Simulation summary

[r2SCAN ΔSCF on r2SCAN+rVV10 geometries] HfO2(-111) (monoclinic, fluorinated, F coverage 18.3 nm⁻²), surface Hf atom (bonded to 3 O, 4 F and H; 2.2 Å below the adsorbate-free surface's top heavy atom) beside intact adsorbed ZnEt2, coverage 0.76 per nm² (remark: its lab check passed, but had no case like this; the surface is metastable, as it has a lower form; its calibration, in a metal, may not carry over; a bond of the surface opens; less sure, as electrons probably drifted into a level that the hole pulls down; less sure for a transition metal in a compound): Hf 4f7/2 binding energy (referenced to the vacuum level of the adsorbate-free surface, calibrated to one measured line) = 24.45 eV